With HSE, we obtain for CuAsSe (Pnma) an E_f of -0.21 eV atom⁻¹.
With r²SCAN, we obtain for eta-Ti4Zn2N a current spin polarisation (positive for majority spin) of 0.00 %, a lowest plasma frequency ω_p along any direction of 1.56 eV, a ħω_p (largest principal component) of 1.56 eV, a resistivity–MFP product of 29.7 10⁻¹⁶ Ω m², a product of bulk resistivity and mean free path along the most favourable axis of 29.7 10⁻¹⁶ Ω m² and a resistivity–mean free path product along the least favorable axis of 29.7 10⁻¹⁶ Ω m².
With r²SCAN, we obtain for BaCa3Sc2Ta2O12 (Pn-3) an E_f of -3.48 eV atom⁻¹.
Calculations on Be5NiTe6 (P4_2/mmc) (temperature: 300) with Boltzmann equation in r2SCAN yield an isotropic average of the lattice thermal conductivity at 300 K at the r2SCAN level of 24.2 W m⁻¹ K⁻¹, a lowest principal lattice thermal conductivity at 300 K from the phonon Boltzmann equation with r2SCAN force constants of 8.09 W m⁻¹ K⁻¹, a max/min LTC anisotropy at 300 K (DFT-r2SCAN + BTE) of 3.99, an average phonon broadening relative to mode frequency at 300 K from the BTE with the r2SCAN functional of 0.29 % and a relative coherence contribution to the lattice thermal conductivity at 300 K (BTE, r2SCAN) of 0.78 %.
With r²SCAN, we obtain for YSbSe3 (Cmc2_1) a crystal density of 5.04 g/cm3 and a cohesive energy of 4.04 eV atom⁻¹.
With r²SCAN, we obtain for the (010) surface plane of Hg2MoO4 (C2/c) an E_vac − E_VBM of 7.05 eV.
Calculations on La2CuSbS5 (Pnma) with r2SCAN, of the electrons alone, at long wavelengths yield a refractive index anisotropy (Δn) of 0.261 and a refractive index n of 3.269.
With r²SCAN, we obtain for the (001) surface plane of Ca2Te7O16 (C2) an E_vac − E_VBM of 6.08 eV.
With HSE, we obtain for Al2Si7C7N2 (Cmc2_1) an electron Fermi-surface complexity factor calculated with the HSE06 hybrid functional of 2.2, a HSE06 electron effective mass along the lightest direction of 0.26 mₑ, a HSE06 conduction-band effective mass in the heavy-mass direction of 2.01 mₑ, a HSE06 minimum direct CB1–CB2 splitting near the CBM of 0.28 eV, an assured HSE06 conduction-band complexity factor of 2.2 and an assured conduction-band density of states effective mass at the HSE06 level of 0.77 mₑ.
Calculations on CuGeAsTe (R3m) with r2SCAN+rVV10 yield a V/N of 24.2 Å³ per atom.
With r2SCAN+rVV10, we obtain for RbPrSiSe4 (P21) a B_0 of 24 GPa.
With r²SCAN, we obtain for the (0001) surface plane of Ga6ON5 (P3m1) (remark: may be polar) a surface energy σ of 0.29 J/m2.